Simulation summary

crystal & system & theory & remark & result \\
\hline
amorphous Si3N4 with 4.3 NH2 and 4.3 NH per 100 Å² of surface & reaction [C2H3O2]* + Mo(PhEt)2 → [C2H3O2]Mo(PhEt)* + PhEt (Mo(PhEt)2 = bis(ethylbenzene)molybdenum) at a full inhibitor layer of acetic acid (bound by AcOH + NH2* → C2H3O2* + NH3; 4.3 per nm²), 1.16 nm² cell, gas at 10 Pa & transition-state theory on r²SCAN+rVV10 & not checked against measurements; crowded by its periodic images; from a constrained structure, not a true saddle; its edge-sharing tetrahedra may be unusually reactive; one patch of a glass that a learned potential made; the slab has a lower form; the top may be a constrained point on the way into the layer; with estimated vibrations & log10 of the net rate per site in s⁻¹ at 150 °C, ignoring competing reactions -22.5; log10 of the net rate per site in s⁻¹ at 250 °C, ignoring competing reactions -18.8; log10 of the net rate per site in s⁻¹ at 350 °C, ignoring competing reactions -16.2 \\
bare W(110) slab & reaction Hf(NMe2)4 → Hf(NMe2)3* + NMe2* (Hf(NMe2)4 = tetrakis(dimethylamido)hafnium) at a full inhibitor layer of 1,3-diisopropylimidazol-2-ylidene (bound by IiPr → C9H15N2* + ½ H2; 1.3 per nm²), 1.48 nm² cell, gas at 10 Pa & transition-state theory on rev-vdW-DF2//r²SCAN+rVV10 & not checked against measurements; from a constrained structure, not a true saddle; the product can fall back, so it assumes a further step that takes 1 s; the top may be a constrained point on the way into the layer; with estimated vibrations & log10 of the net rate per site in s⁻¹ at 150 °C, ignoring competing reactions -9.8; log10 of the net rate per site in s⁻¹ at 250 °C, ignoring competing reactions -11.7; log10 of the net rate per site in s⁻¹ at 350 °C, ignoring competing reactions -13.0 \\
methylated amorphous SiO2 (a model of SiOCH), with 2.8 Si-CH3 and 1.4 OH per nm² & reaction O-H* + AlMe2(OiPr) → O-AlMe(OiPr)* + CH4 (AlMe2(OiPr) = isopropoxodimethylaluminium), 1.45 nm² cell, gas at 10 Pa & transition-state theory on r²SCAN+rVV10 & this method missed its lab check on sticking probabilities; one patch of a glass that a learned potential made; the slab may have a lower form; with estimated vibrations & log10 of the net rate per site in s⁻¹ at 150 °C, ignoring competing reactions 2.6; log10 of the net rate per site in s⁻¹ at 250 °C, ignoring competing reactions 1.2; log10 of the net rate per site in s⁻¹ at 350 °C, ignoring competing reactions 0.2; log10 of the net rate per site in s⁻¹ at 450 °C, ignoring competing reactions -0.4 \\
amorphous HfO2 with 6.7 OH per nm² & reaction OH* + BuNH2 → C4H10N* + H2O (BuNH2 = butylamine), 1.19 nm² cell, gas at 10 Pa & transition-state theory on rev-vdW-DF2//r²SCAN+rVV10 & this method missed its lab check on sticking probabilities; one patch of a glass that a learned potential made & log10 of the net rate per site in s⁻¹ at 150 °C, ignoring competing reactions -3.7; log10 of the net rate per site in s⁻¹ at 250 °C, ignoring competing reactions -2.0; log10 of the net rate per site in s⁻¹ at 350 °C, ignoring competing reactions -1.3; log10 of the net rate per site in s⁻¹ at 450 °C, ignoring competing reactions -0.8 \\
bare Ru(0001) slab & reaction [CH3O3S]* + Hf(NMe2)4 → NMe2* + [CH3O3S]Hf(NMe2)3* (Hf(NMe2)4 = tetrakis(dimethylamido)hafnium) at a full inhibitor layer of methanesulfonic acid (bound by MeSO3H → CH3SO3* + ½ H2; 5.7 per nm²), less one molecule per cell,, 1.57 nm² cell, gas at 10 Pa & transition-state theory on rev-vdW-DF2//r²SCAN+rVV10 & not checked against measurements; a chelated product may be lower; with estimated vibrations & log10 of the net rate per site in s⁻¹ at 150 °C, ignoring competing reactions -19.4; log10 of the net rate per site in s⁻¹ at 250 °C, ignoring competing reactions -17.0; log10 of the net rate per site in s⁻¹ at 350 °C, ignoring competing reactions -15.3 \\
a-Al2O3 (7.2 OH/nm²) & reaction C3H7O* + H* → iPrOH at a full inhibitor layer of isopropanol (bound by iPrOH + OH* → C3H7O* + H2O; 3.6 per nm²), 1.11 nm² cell & transition-state theory on HSE06-D3(BJ)//r²SCAN+rVV10 & r2SCAN+rVV10 missed its lab check on layers' densities and losses; one patch of a glass that a learned potential made; the slab has a lower form & log10 of the net rate per site in s⁻¹ at 150 °C, ignoring competing reactions 3.2; log10 of the net rate per site in s⁻¹ at 250 °C, ignoring competing reactions 5.1; log10 of the net rate per site in s⁻¹ at 350 °C, ignoring competing reactions 6.4; log10 of the net rate per site in s⁻¹ at 450 °C, ignoring competing reactions 7.2 \\
TiN (100), bare & reaction [C4H9S]* + Ru(EtCp)2 → EtCp* + [C4H9S]Ru(EtCp) (Ru(EtCp)2 = bis(ethylcyclopentadienyl)ruthenium) at a full inhibitor layer of butanethiol (bound by BuSH → C4H9S* + ½ H2; 5.6 per nm²), less one molecule per cell,, 1.78 nm² cell, gas at 10 Pa & transition-state theory on rev-vdW-DF2//r²SCAN+rVV10 & not checked against measurements; from a constrained structure, not a true saddle; the final products' energy is unknown; the reference layer relaxed to a lower form; with estimated vibrations & log10 of the net rate per site in s⁻¹ at 150 °C, ignoring competing reactions -52.5; log10 of the net rate per site in s⁻¹ at 250 °C, ignoring competing reactions -42.7; log10 of the net rate per site in s⁻¹ at 350 °C, ignoring competing reactions -35.9 \\